DFT results

RPBE on r²SCAN geometries run on substitutional W on the Mo site in amorphous MoN, averaged over the different sites (remark: not checked against measurements; a learned potential made the glass; sites were chosen for an easy hop of the host's atom) finished: binding energy to a neighboring Mo vacancy (positive = attractive) = 0.07 eV, jump barrier into an adjacent molybdenum vacancy = 1.39 eV, Q − Q_self for the vacancy hop, with Mo as the self-diffusing atom (barrier difference less binding) = 0.06 eV
r2SCAN run on substitutional Si on the Mo site in amorphous MoN, averaged over the different sites (remark: not checked against measurements; a learned potential made the glass; some hops don't start from their lowest state; only 1 site gave a value; sites were chosen for an easy hop of the host's atom) finished: binding energy to a neighboring Mo vacancy (positive = attractive) = 0.78 eV, Q − Q_self for the vacancy hop, with Mo as the self-diffusing atom (barrier difference less binding) = -1.61 eV
PBEsol on r²SCAN geometries run on Ti on Mo's site in amorphous MoN, mean over sites (remark: not checked against measurements; a learned potential made the glass; only 2 sites gave a value; sites were chosen for an easy hop of the host's atom) finished: binding energy to a neighboring Mo vacancy (positive = attractive) = 0.11 eV, Q − Q_self for the vacancy hop, with Mo as the self-diffusing atom (barrier difference less binding) = -0.52 eV